First-principles data

When a surface O atom (bonded to N of the adsorbate; 0.8 Å above the adsorbate-free surface's top heavy atom) beside reacted NF3 (split into NO (with O from the slab, with no bond to the surface) and 3 × F (on Hf)) on a-HfO2 (6.7 F/nm²) (areal coverage of 0.84 per square nanometer) is calculated with r²SCAN+rVV10 (remark: one small patch, and a learned potential made the glass; the surface is metastable, as it has a lower form; other products may be lower), the r(O_surf–N_ads) is 1.09 Å.